Calculated properties

HCl-dosed β-Si$_{3}$N$_{4}$(0001) (2.7 nm⁻² HCl on 6.0 nm⁻² NH$_{2}$ and 6.0 nm⁻² NH), one impact of a neutral 25 eV Ar atom, incident along the normal, on a line that passes 1.67 Å from Cl 1.9 Å above the top and 1.51 Å from H 0.5 Å above the top, slab at 0 K, at the moment of the greatest force on the projectile | r²SCAN (remark: not checked against measurements; one trajectory, not a mean) | potential energy (relative to the slab at rest and the projectile far away): 9.08 eV
($\bar{1}$11)-oriented hydroxylated monoclinic HfO$_{2}$ with 2.3 terminal and 2.3 bridging OH per nm², after 4.6 per nm² of its OH were swapped for F, one impact of a neutral 25 eV Ar atom, incident along the normal, on a line that passes 1.81 Å from O 0.2 Å below the top and 0.91 Å from O 1.0 Å below the top, slab at 0 K, at the moment of the greatest force on the projectile | r²SCAN (remark: not checked against measurements; one trajectory, not a mean) | potential energy (relative to the slab at rest and the projectile far away): 14.63 eV